{"compound": "polar Pca2₁ Hf0.5Zr0.5O2 containing Mg on 3.12% of cation sites together with compensating O-site vacancies on 1.56% of O sites", "system": "mechanically free, single SQS configuration Zr16Hf15MgO63, uniform polarization flip, spacer layers turn polar and polar layers turn into spacers", "method": "r²SCAN+rVV10", "remark": "not checked against measurements", "ΔE between final and initial polarization states, E_final − E_initial, with dopants kept on their original sites [meV per formula unit]": 17.7, "P_sp (half the switching charge along c) [μC/cm2]": 50.6}
{"compound": "alpha-quartz silicon dioxide", "space_group": "P3221, No. 154", "system": "H(i)–H(i), charge 0, C2 symmetry, local vibrational mode: the only one, mainly a stretch of H-H", "method": "r²SCAN", "Δω_harm (H → D at both defect H atoms) [cm-1]": -1320.8, "H/D wavenumber ratio in the harmonic approximation on deuteration of both of the defect's hydrogen atoms": 1.414}
{"compound": "short-circuited Al(111)/Hf0.5Zr0.5O2(001)/Al(111) capacitor with a polar Pca2_1 film", "system": "single-domain ordered-alloy film of 8 cation layers, abrupt interfaces, fcc-Al coherently strained to the film, cubic fluorite as the polarization reference", "method": "r²SCAN+rVV10", "remark": "not checked against measurements", "bulk ⟨Δz⟩ (mean out-of-plane polar cation–anion offset) [Å]": 0.29}
{"compound": "short-circuited MoN(0001)/Hf0.5Zr0.5O2(001)/MoN(0001) capacitor with a polar Pca2_1 film and N-terminated electrodes", "system": "8 cation planes thick, ordered alloy, NiAs-type MoN strained to fit the film, abrupt single-domain model, polarization counted from cubic fluorite, planes counted from the interface that the polarization points away from", "method": "r²SCAN+rVV10", "remark": "not checked against measurements; the electrode is strained by up to 8.1%; an electrode reconstructed", "Fermi-level density of states of cation layer 1 [per eV per cation]": 0.0063, "Fermi-level density of states of cation layer 2 [per eV per cation]": 0.00029, "Fermi-level density of states of cation layer 3 [per eV per cation]": 1.9e-05, "Fermi-level density of states of cation layer 4 [per eV per cation]": 1e-06, "Fermi-level density of states of cation layer 5 [per eV per cation]": 2.1e-06, "Fermi-level density of states of cation layer 6 [per eV per cation]": 2.8e-05}
{"compound": "4H-carborundum", "space_group": "P63mc, No. 186", "system": "Si(i), 4H host, defect of charge 0 at the Si site having 4 C atoms between 1.89 and 1.90 Å away", "method": "r²SCAN", "Bader charge of one Si atom 1.0 Å from the defect center [e]": 1.47, "Bader charge of one Si atom 1.1 Å from the defect center [e]": 1.52, "mean Bader charge on 2 C atoms at 1.8 Å from the defect centre [e]": -2.81, "mean Bader charge on 2 C atoms at 2.3 Å from the defect centre [e]": -2.79, "mean Bader charge on 4 Si atoms at 2.9 Å from the defect centre [e]": 2.70, "mean Bader charge on 3 Si atoms at 3.3 Å from the defect centre [e]": 2.73}
{"compound": "organosilicate glass (SiCOH) with two methyl groups to three Si (modelled as Si27C18O45H54)", "system": "reaction Si-O + CH3OH → Si-OCH3 + H-O of one molecule with one Si-O bond, at one 1.63 Å bond picked for a low transition state and for a low product, with the attacked Si bonded to 4 O, and the leaving O to 2 Si at an angle of 126° to the bond, before the molecule comes", "method": "r²SCAN+rVV10", "remark": "the glass is a bond-switching model", "net charge on the attacked Si by Bader partitioning [e]": 3.26, "AIM charge on the departing oxygen atom [e]": -1.64}
{"compound": "gaseous Si(OH)4", "system": "name: tetrahydroxysilane", "method": "ωB97X-D3(BJ)", "central atom–ligand distance d(Si–O) [Å]": 1.636, "smallest oxygen–silicon–oxygen angle [degrees]": 106, "widest O–Si–O angle [degrees]": 116}
{"compound": "amorphous-phase InGaZnO4", "system": "In atom (bonded to 5 O; to 6 O without the defect; 2.28 Å from the defect) at an O vacancy (charge 0; the missing O was bonded to 3 In and 1 Zn; nearest metals In at 1.7 Å, Zn at 1.7 Å, In at 2.3 Å, In at 2.6 Å and Ga at 3.6 Å)", "method": "r²SCAN", "remark": "not checked against measurements; a learned potential made the glass; with the core hole its sign may differ", "initial-state In 1s binding energy relative to the average for indium in the defect-free film [eV]": 0.28, "initial-state chemical shift of the In 1s XPS binding energy from the same atom's defect-free value [eV]": 0.42}
{"compound": "bare (110) face of molybdenum", "system": "reaction [C4H7O]* + Mo(PhEt)2 → [C4H7O]Mo(PhEt)* + PhEt (Mo(PhEt)2 = bis(ethylbenzene)molybdenum) at a full inhibitor layer of butanal (bound by butanal → C4H7O* + ½ H2; 5.9 per nm²), slab cell with a surface area of 1.54 nm²", "method": "r²SCAN+rVV10", "remark": "not checked against measurements; a product has no bond to the surface, and might desorb; the separated products may be too high", "ΔE_rxn (separated reactants → separated products) [eV]": 2.09}
{"compound": "P42/nmc tetragonal Hf0.5Zr0.5O2 containing 9.38% yttrium and 9.38% phosphorus on the metal sites", "system": "fully relaxed, single Hf13Zr13Y3P3O64 SQS", "method": "HSE06 on r²SCAN+rVV10 geometries", "remark": "the same calculation in r2SCAN+rVV10 missed its lab check; a more distorted form of the stress-free monoclinic phase is lower; the tetragonal cell is distorted, and is tetragonal only on average", "ΔE relative to the monoclinic phase [meV per formula unit]": -114.9}
{"compound": "the gas-phase dissociative ionization e⁻ + Zr(MeCp)2Me(OMe) → Zr(MeCp)Me(OMe) + MeCp⁺ + 2 e⁻", "method": "ωB97M-V//ωB97X-D3(BJ)", "remark": "not checked against measurements; a ground state's spin is unsure", "thermochemical reaction threshold ΔE(0 K) [eV]": 11.96}
{"compound": "SrTiO3(001) (tetragonal phase, SrO termination, no adsorbates)", "system": "etch step *OH + *OH → *O + H2O(g) (H2O forming from OH and a neighbouring OH; once the site has reacted with 2 HCl), A = 1.21 nm² per surface cell", "method": "r²SCAN+rVV10", "remark": "not checked against measurements; the initial surface may have a lower form; the product is barely a minimum", "energy of reaction to the adsorbed products, desorption energy not included [eV]": 0.43}
{"compound": "amorphous ZrO2 between Pt(111) electrodes", "system": "Zr atom (bonded to 6 O at 2.00 to 2.27 Å; 3.9 Å into the amorphous ZrO2 from the electrode's outer plane) in a stack", "method": "PBEsol ΔSCF on r²SCAN geometries", "remark": "atoms' shifts narrowly missed their lab check; one small model of the interface; the shift's zero is unsure by a few tenths of an eV", "Zr 3d peak shift toward higher binding energy from the average position in a-ZrO2 at 3 to 5.5 Å from the metal surface [eV]": 0.07, "initial-state Zr 3d CLS relative to the average line 3 to 5.5 Å into the amorphous ZrO2 from the metal [eV]": 0.06, "core-hole screening contribution to the Zr 3d shift with respect to the average line in the amorphous ZrO2 between 3 and 5.5 Å from the metal [eV]": 0.01}
{"compound": "a-HfO2 functionalized with OH at 6.7 groups/nm²", "system": "surface O atom (bonded to 2 H and Hf; donating 2 H bonds to O; 3.0 Å below the adsorbate-free surface's top heavy atom) beside intact adsorbed hexafluoroacetylacetone (enol), adsorbate coverage of 0.84 per nm²", "method": "r²SCAN on r²SCAN+rVV10 geometries", "remark": "one small patch, and a learned potential made the glass; at best metastable, as a reacted form is lower; a bond of the surface opens", "atoms-in-molecules (AIM) charge on O in the ground state [e]": -1.42, "final-state partial charge on O from Bader analysis, including the charge of the core hole [e]": -1.07}
{"compound": "NiAl (nickel monoaluminide)", "space_group": "Pm-3m, No. 221", "system": "V(Ni)", "method": "PBEsol + dilute-defect thermodynamics", "remark": "not checked against measurements", "low-temperature effective formation energy at exact stoichiometry [eV]": 0.66}
{"compound": "single W adatom on clean RuAl(110)", "method": "transition-state theory on rev-vdW-DF2", "remark": "the same calculation in r2SCAN+rVV10 missed its lab check on barriers", "hopping rate per path in the easiest direction at 25 °C [s⁻¹]": 2e-17, "hopping rate per path in the easiest direction at 100 °C [s⁻¹]": 1.4e-11, "hopping rate per path in the easiest direction at 250 °C [s⁻¹]": 6.7e-05, "hopping rate per path in the easiest direction at 400 °C [s⁻¹]": 0.33}
{"compound": "lone titanium atom on a free-standing one-layer 1H-WSe2 membrane with a top-side Se vacancy dimer", "system": "transition state for permeation through the layer", "method": "r²SCAN+rVV10", "remark": "the top is a crossing of two electronic states", "h above the central plane of the sheet [Å]": -2.37, "net atomic charge of Ti from Bader analysis [e]": 1.25, "local magnetic moment on the Ti atom from Hirshfeld partitioning [μB]": 0.10, "total spin magnetic moment [μB]": 0, "nearest-neighbor Ti–Se distance [Å]": 2.33, "nearest-neighbor Ti–W distance [Å]": 2.58}
{"compound": "Ar–Ru pair (neutral atoms, isolated)", "system": "lowest-lying state found, central collision (b = 0), energy in the centre-of-mass frame", "method": "scalar-relativistic Hartree-Fock", "remark": "not checked against measurements", "closest-approach distance at 1 eV [Å]": 2.406, "closest-approach distance at 3 eV [Å]": 2.040, "closest-approach distance at 10 eV [Å]": 1.677, "closest-approach distance at 30 eV [Å]": 1.357, "closest-approach distance at 100 eV [Å]": 1.041, "closest-approach distance at 300 eV [Å]": 0.806}
{"compound": "amorphous In-Ga-Zn oxide (In:Ga:Zn = 1:1:4)", "system": "Zn atom (bonded to 4 O; 3.32 Å from the defect) at an O vacancy (charge +2; the missing O was bonded to 4 Zn; nearest metals Zn at 2.0 Å, Zn at 2.1 Å, Zn at 2.2 Å, Zn at 2.8 Å and Zn at 3.3 Å)", "method": "r²SCAN", "remark": "not checked against measurements; a learned potential made the glass; without the cell's charged background, about 0.2 eV higher per unit of positive charge; with the core hole its sign may differ", "initial-state Zn 1s binding energy relative to the average for zinc in the defect-free film [eV]": 0.50, "initial-state chemical shift of the Zn 1s XPS binding energy from the same atom's defect-free value [eV]": 0.24}
{"compound": "one adsorbed Ir atom at a B-type step (triangular microfacet) of Ir(111) with an alternating Ir–W step edge", "method": "r²SCAN+rVV10", "remark": "the added element's arrangement is assumed", "d(W)_min at the bottom of the step [Å]": 2.43, "Bader atomic charge at the step foot [e]": -0.32, "absolute Hirshfeld spin moment at the foot of the step [μB]": 0.03}
{"compound": "OsSi", "space_group": "Pm-3m", "system": "interstitial Cl", "method": "PBEsol", "remark": "not checked against measurements; may not be converged with the cell's size", "formation energy relative to the most stable Cl site in the extreme Os-rich limit, where a native defect has zero formation energy [eV]": 5.92, "formation energy relative to the most stable Cl site in the extreme Si-rich limit, where a native defect has zero formation energy [eV]": 5.60, "formation energy relative to the most stable Cl site, at the midpoint of the chemical potential range [eV]": 4.77}
{"compound": "bare Ru(0001)", "system": "reaction Hf(NMe2)4 → C8H23HfN4* + H* (by C-H scission; Hf(NMe2)4 = tetrakis(dimethylamido)hafnium) at a full inhibitor layer of benzaldehyde (bound by benzaldehyde → C7H5O* + ½ H2; 2.5 per nm²), 1.57 nm² cell, gas at 10 Pa", "method": "transition-state theory on r²SCAN+rVV10", "remark": "not checked against measurements; assumes that the H is carried off; the inhibitors move aside, over an unknown barrier; with estimated vibrations", "log₁₀ of the net reaction rate per surface site (s⁻¹) at 150 °C, side reactions ignored": 1.2, "log₁₀ of the net reaction rate per surface site (s⁻¹) at 250 °C, side reactions ignored": -0.3, "log₁₀ of the net reaction rate per surface site (s⁻¹) at 350 °C, side reactions ignored": -1.3}
{"compound": "isolated slab of 8 cation layers cleaved from bulk α-Al2O3 (corundum, R-3c) along the (0001) plane", "system": "indices for (a, b, c) = (4.8, 4.8, 13.0) Å, substitutional NH on O sites, 1 per 20 Å² on each side", "method": "r²SCAN+rVV10", "remark": "not checked against measurements", "average bond length in cation layer 1 from the surface (averaged over both surfaces) [Å]": 1.805, "average bond length in cation layer 2 from the surface (averaged over both surfaces) [Å]": 1.904, "average bond length in cation layer 3 from the surface (averaged over both surfaces) [Å]": 1.903, "average bond length in cation layer 4 from the surface (averaged over both surfaces) [Å]": 1.898}
{"compound": "the reaction chain-C6* → CCCC* + C2* on Si-terminated MnP-type RhSi(011) (axes b < a < c)", "system": "chain-C6: a chain of bare carbon atoms", "method": "harmonic transition-state theory on optB88-vdW//rev-vdW-DF2", "remark": "the same calculation in rev-vdW-DF2 missed its lab check on barriers", "log10(k_1/s⁻¹), forward step, T = 200 °C": -4.1, "log10(k_1/s⁻¹), forward step, T = 300 °C": -1.0, "log10(k_1/s⁻¹), forward step, T = 400 °C": 1.1, "log10(k_rev/s⁻¹) at 300 °C, per site at unit coverages": 2.7}
{"compound": "gaseous MoO2Br⁻", "system": "triplet, anion of: bromodioxomolybdenum", "method": "ωB97X-D3(BJ)", "remark": "a ground state's spin is unsure", "zero-point energy E_ZP [eV]": 0.166}
{"compound": "vapor-phase AlH2(NH2) splitting into neutral AlH2 and NH2 fragments", "method": "CCSD(T)//ωB97X-D3(BJ)", "remark": "not checked against measurements", "energy required to break the bond at T = 0 K [eV]": 4.68}
{"compound": "polar orthorhombic (Pca2_1) Hf0.5Zr0.5O2, Al on 3.12% of cation sites, Y on 3.12% of cation sites, compensating O vacancies on 1.56% of O sites", "system": "fully relaxed (zero stress), one Hf15Zr15AlYO63 SQS realization, single ferroelectric domain, Voigt axes 1 ∥ long lattice vector and 3 ∥ P counted from fluorite", "method": "r²SCAN+rVV10", "remark": "not checked against measurements", "piezoelectric stress coefficient e33 [C/m2]": -1.48, "piezoelectric stress coefficient e31 [C/m2]": -1.60, "piezoelectric stress coefficient e32 [C/m2]": -1.56, "piezoelectric stress coefficient e15 [C/m2]": -0.19, "piezoelectric stress coefficient e24 [C/m2]": 0.75}
{"compound": "Si(111) covered with hydrogen except at the reacting site", "system": "band of the symmetric P-H stretch of PH2 bonded to Si (one mode per cell) at the reacting site after the step PH3(g) → PH2* + H* (at two neighbouring top atoms (bare Si and bare Si)), A_cell = 1.2 nm²", "method": "PBEsol", "remark": "not checked against measurements; the product may have lower forms", "IR intensity per cell with the field normal to the surface [km/mol]": 1.9}
{"compound": "Ni(iPr-dad)2 adsorbed on Ni/Si-terminated NiSi(111)", "system": "iPr-dad: 1,4-diisopropyl-1,4-diazabutadiene", "method": "detailed balance with unit sticking on r²SCAN+rVV10//rev-vdW-DF2", "remark": "the same calculation in rev-vdW-DF2 missed its lab check on binding energies", "log10 of the thermal desorption rate constant k_des in s⁻¹ at 200 °C": -1.1, "log10 of the thermal desorption rate constant k_des in s⁻¹ at 300 °C": 2.6, "log10 of the thermal desorption rate constant k_des in s⁻¹ at 400 °C": 5.2}
{"compound": "cleavage of the AsF3–F bond in gas-phase AsF4", "method": "PBE0-D3(BJ)//ωB97X-D3(BJ)", "remark": "not checked against measurements", "energy required to break the bond at T = 0 K [eV]": 1.50}
{"compound": "the Al vacancy on Al-terminated L12 Al3Sc(110)", "system": "ideal cut, lowest-energy termination", "method": "RPBE", "remark": "the same calculation in r2SCAN missed its lab check on pure metals' adatoms", "activation energy for migration along [001] [eV]": 0.73, "Q_∥ (E_f + E_m) for diffusion parallel to [001], stoichiometric crystal at 300 °C [eV]": 1.04, "activation energy for migration across [001] [eV]": 1.08, "activation energy Q for diffusion transverse to [001], formation plus migration, at exact stoichiometry and 300 °C [eV]": 1.39}
{"compound": "beta-trisilicon tetranitride", "space_group": "P63/m, No. 176", "system": "Au(Si), total magnetic moment 2 μB for q = +1 and 1 μB for q = 0", "method": "HSE06", "remark": "the spin is unsure; such barriers missed their lab check, and real ones can be far lower", "classical hole-capture energy barrier from the crossing of the configuration-coordinate curves, initial charge 0 [eV]": 0.01, "hole capture barrier from Marcus theory (initial charge state 0) [eV]": 0.02}